Computed values

rhombohedral AlLaO3 in R-3c, no. 167, As in an interstitial position; HSE06 (remark: a lower state may be missing; the guest may have taken a host atom's site; r2SCAN misplaces the host's 4f levels; an unsure finite-size correction; the host's gap may be too narrow; this method missed its lab check); (5+/3+) transition level above the valence band: 1.77 eV; (5+/3+) transition level below the conduction band: 3.71 eV
perovskite-type BaZrO3 in which tin replaces 4 of the zirconium atoms in 8 formula units, one quasirandom cell at its zero-stress lattice parameters, P2/m space group, pseudocubic axes ordered a ≤ b ≤ c; PBEsol (remark: the same calculation in PBEsol on the r2SCAN+rVV10 structure missed its lab check; its symmetry isn't settled); ion-clamped dielectric constant in the a direction: 4.77; high-frequency relative permittivity ε_∞ in the b direction: 4.77; c-axis electronic dielectric constant: 4.77
alpha-Al2O3, Os at the Al position, charge +2, spin 3/2, about C3 symmetry, nucleus: Al with 6 O at 1.84 to 1.96 Å, 3.33 Å from the atom with the most spin, mean of 3 alike; DD-PBE0 on HSE06 geometries (remark: the isotropic part lacks core polarization); isotropic ²⁷Al HFCC: 3.24 MHz; b(²⁷Al) = (A_∥ − A_iso)/2: 0.84 MHz
Si0.5Ge0.5(100) with Si–Ge heterodimers capped by OH at Si and H at Ge, on alternate sides of the row, etch step (*GeH)(*Si)2Si(OH) + H2O(g) → (*GeH)(*Si)Si(OH)2 + *SiH (H2O breaking the Si-Si back bond), one Si whose initial neighbour distances are O 1.66, Si 2.35, Si 2.37, Ge 2.47 Å, in a 1.22 nm² cell; r2SCAN+rVV10 (remark: this method missed its lab check on barriers; one random arrangement of the alloy); intrinsic barrier from the adsorbed state: 1.65 eV; relative energy of the transition state, with the separated reactants as zero: 0.98 eV; transition-state energy relative to the final state, E_TS − E_FS: 1.60 eV
hydroxylated monoclinic HfO2(-111), with 2.3 terminal OH and 2.3 bridging OH per nm², reaction O-H* + O-Mg(OH)* → (O)2Mg* + H2O (condensation; following O-H* + MgCp2 → O-Mg(C5H5)* + CpH and then O-Mg(C5H5)* + H2O → O-Mg(OH)* + CpH; the grafted Mg is bonded to two O and one OH of the surface), calculated in a cell of 1.31 square nanometers; r2SCAN+rVV10 (remark: charges from the smooth valence density); net Bader charge of the reacting Hf at the TS: 2.65 e; net Bader charge of the reacting Mg at the TS: 1.68 e; net Bader charge of the reacting H at the TS: 0.63 e
reactant complex of the gas-phase abstraction Rh(EtCp)(cod) + H → Rh(cyclo[C(CH2CH2)CHCHCHCH])(cod) + H2, doublet; cod: 1,5-cyclooctadiene; ωB97X-D3(BJ); distance between the C and H atoms whose bond is broken in the reaction: 1.10 Å; carbon-hydrogen bond order from Mayer analysis for the bond that the reaction breaks: 0.96; hydrogen–hydrogen distance for the bond formed by the reaction: 2.76 Å; H–H Mayer bond order (bond formed in the reaction): 0.00
reaction Pt(CH3)2(cod)* → Pt(CH3)(cod)* + CH3* on Pt(111), cod: 1,5-cyclooctadiene; harmonic transition-state theory on r2SCAN+rVV10//rev-vdW-DF2 (remark: the same calculation in rev-vdW-DF2 missed its lab check on barriers; it probably has a faster way to split); log10 of the forward rate constant in s⁻¹ at 200 °C: 7.6; log10 of the forward rate constant in s⁻¹ at 300 °C: 8.6; log10 of the forward rate constant in s⁻¹ at 400 °C: 9.3; base-10 logarithm of the per-site reverse rate constant in s⁻¹ at 300 °C and unit coverages: 1.9; log₁₀ of the surface reaction probability per collision from the gas phase at 300 °C: 0.0
P42/nmc tetragonal Hf0.5Zr0.5O2 containing 6.25% aluminum and 3.12% tungsten on the metal sites, stress-free, Zr15Hf14Al2WO64 SQS supercell, one configuration; r2SCAN+rVV10 (remark: this method missed its lab check; the tetragonal cell is distorted, and is tetragonal only on average); energy difference from the polar Pca2_1 phase, E − E(Pca2_1): 4.3 meV per formula unit
amorphous indium gallium zinc oxide with an atomic ratio of In:Ga:Zn = 1:1:2, Ga atom (bonded to 4 O; 3.76 Å from the defect) at interstitial H (charge -1; as a hydroxyl; nearest metals Zn at 2.4 Å, Zn at 2.5 Å, Zn at 2.5 Å, Ga at 2.5 Å and Zn at 2.9 Å); HSE06 on r2SCAN geometries (remark: such values missed their lab check; a learned potential made the glass; it may ionize in a larger cell; metals trap two of the electrons, and in HSE06 such forms are almost never as stable as charge +1); quadrupole interaction constant C_Q of the ⁷¹Ga nucleus: -10.5 MHz
reaction Co(EtCp)2* → Co(EtCp)* + (EtCp)* on Si-terminated CoSi2(111) precovered with 8.1 H per nm², 1.49 nm² of surface per periodic cell; harmonic transition-state theory on rev-vdW-DF2 (remark: this method missed its lab check on clean surfaces' barriers; the layer has a lower arrangement that the search missed; any barrier to entering the layer is left out; the saddle is mainly another motion than the bond's breaking; may be too fast, as any rise to the separated fragments isn't counted); log10 of the reactive sticking coefficient at 300 °C, neglecting site blocking by the layer: -6.8
gaseous CuI2, name: copper diiodide; G0W0@ωB97X-D3(BJ)//ωB97X-D3(BJ) (remark: not checked against measurements); binding energy of occupied level 7 counted down from the HOMO, degenerate levels counted once: 10.7 eV; binding energy of occupied level 8 counted down from the HOMO, degenerate levels counted once: 10.9 eV; binding energy of occupied level 9 counted down from the HOMO, degenerate levels counted once: 11.0 eV; binding energy of occupied level 10 counted down from the HOMO, degenerate levels counted once: 12.0 eV; binding energy of occupied level 11 counted down from the HOMO, degenerate levels counted once: 12.3 eV; binding energy of occupied level 12 counted down from the HOMO, degenerate levels counted once: 12.4 eV
clean Au(111), ordered monolayer of the carboxylic acid C13H10O2 (R-COOH → RCOO* + ½ H2, R = biphenyl-4-yl); rev-vdW-DF2 (remark: this kind of calculation missed its lab check; without the herringbone reconstruction); grafting density giving the lowest per-molecule energy (of 3.43, 3.92 and 4.58): 4.58 molecules/nm²
the reaction Ru(Me-amd)* → Ru(CH3NC(CH3)NCH2)* + H* on Al/Ru-terminated RuAl(110), Me-amd: N,N'-dimethylacetamidinate; harmonic transition-state theory on r2SCAN+rVV10//rev-vdW-DF2 (remark: the same calculation in rev-vdW-DF2 missed its lab check on barriers; the slab's lower magnetic state isn't used); log10 of the forward rate constant in s⁻¹ at 200 °C: 7.3; log10 of the forward rate constant in s⁻¹ at 300 °C: 7.8; log10 of the forward rate constant in s⁻¹ at 400 °C: 8.2; base-10 logarithm of the per-site reverse rate constant in s⁻¹ at 300 °C and unit coverages: 2.9
non-crystalline In-Ga oxide of metal composition In:Ga = 3:1, O atom (bonded to 3 In; 3.63 Å from the defect) at an O vacancy holding two H (charge +2; as one H on metal and a hydroxyl; the missing O was bonded to 3 In and 1 Ga; nearest metals In at 2.1 Å, Ga at 2.2 Å, In at 2.2 Å, In at 2.5 Å and In at 3.4 Å); HSE06 on r2SCAN geometries (remark: such values missed their lab check; a learned potential made the glass); ¹⁷O quadrupolar coupling constant C_Q: 4.82 MHz
non-crystalline Ga-Zn oxide of metal composition Ga:Zn = 2:1, O atom (bonded to 2 Ga and 2 Zn; 3.71 Å from the defect) at interstitial H (charge +1; as a hydroxyl; nearest metals Zn at 2.3 Å, Ga at 2.4 Å, Zn at 2.5 Å, Ga at 2.7 Å and Ga at 3.2 Å); HSE06 on r2SCAN geometries (remark: such values missed their lab check; a learned potential made the glass; includes a lasting rearrangement of the glass); ¹⁷O quadrupolar coupling constant C_Q: 3.15 MHz
unpassivated In0.5Ga0.5As(110) surface, etch step ClF3(g) → ClF (near the surface, with no covalent bond to it) + F (on 1 As) + F (on 1 In) (ClF3 breaking its Cl-F bond), computational cell spanning 1.46 nm² in the surface plane; HSE06-D3(BJ)//r2SCAN+rVV10 (remark: its k-points omit Γ, so the gap may be too wide; the alloy is an ordered stand-in); calculated thin-slab bandgap (before the etch step, surface states included): 1.97 eV; highest occupied orbital energy of the initial slab on the absolute vacuum scale: -5.54 eV; LUMO level of the slab before the etch step (E_vac = 0): -3.57 eV